InGaZnO$_{4}$ in a low-density amorphous state at 4.75 g/cm³, O atom (of a hydroxyl; neighbours In at 2.20 Å (which has 4 O), In at 2.25 Å (5 O), In at 2.34 Å (6 O); H at 0.972 Å; 0.97 Å from the defect) at interstitial H (charge +1; as a hydroxyl; nearest metals In at 2.5 Å, In at 2.6 Å, In at 2.7 Å, Zn at 2.9 Å and Ga at 3.2 Å) by HSE06 ΔSCF on r²SCAN geometries (remark: a learned potential made the glass; without the cell's charged background, about 0.2 eV higher per unit of positive charge) => core-level O 1s binding-energy shift (relative to its element's mean in the defect-free film) 2.26 eV